First-principles data

orthorhombic Ti2N2O (110) surface in Cmc2_1, no. 36, t_film = 20.5 Å / DFT-PBEsol / EA: 2.59 eV
trigonal Pb2SnSSe2 (11-20) surface in P3m1, no. 156, t_film = 8.6 Å / DFT (LDA) / EA: 3.97 eV
high-temperature clinoenstatite (magnesium metasilicate) in C2/c, no. 15, (001)-oriented surface, t_film = 7.4 Å / DFT-PBE / EA: 3.26 eV
monoclinic molybdenum sulfide selenide in C2/m, no. 12, sheet, layer count 2 / r2SCAN+D3(BJ) / EA: 4.11 eV
delafossite YCuO2 in R-3m, (11-20) surface, 7.0 Å film / DFT-PBEsol / EA: 1.89 eV
monoclinic W2MoS3Se3 in Cm, no. 8, sheet, layer count 2 / vdW-DF2 (remark: doubtful) / EA: 4.15 eV
hexagonal SrAgAs (11-20) surface in P6_3/mmc, no. 194, t_film = 4.4 Å / DFT-r2SCAN / EA: 2.97 eV
cubic gallium phosphide (110) surface, t_film = 7.7 Å / HSE06@PBE / EA: 3.93 eV [experiment: electron affinity = 3.45 eV (single crystal, (110) face, cleaved surface, approximate preliminary value, photoemission)]
BAlAsSb in P3m1, (11-20) surface, 3.8 Å film / DFT-PBEsol / EA: 4.39 eV
β-Si3N4 in P63/m, (0001) surface, 7.3 Å film / r2SCAN+D4 / EA: 3.78 eV [experiment: Si3N4 (amorphous): electron affinity = 2.1 eV]
trirutile zinc antimonate (001) surface, t_film = 18.7 Å / PBE+D3 / EA: 6.32 eV
chalcopyrite copper gallium diselenide (110) surface in I-42d, no. 122, t_film = 5.9 Å / DFT-PBE / EA: 4.68 eV [experiment: CuGaSe2 (I-42d): electron affinity = 4 eV]
orthorhombic tantalum pentoxide (010) surface in Cmmm, no. 65, t_film = 19.5 Å / DFT-PBE / EA: 4.59 eV [experiment: Ta2O5 (phase not stated): electron affinity = 3.3 eV]
orthorhombic lead hafnate (001) surface in Pnma, no. 62, t_film = 11.6 Å / DFT (LDA) / EA: 3.49 eV
monoclinic Bi2InSb3Te9 in Cm, no. 8, sheet, 1 ML / r2SCAN+D4 (remark: doubtful) / EA: 4.59 eV
monoclinic ordered InTe0.5Se0.5 in C2/m, no. 12, sheet, layer count 2 / DFT (LDA) / EA: 4.36 eV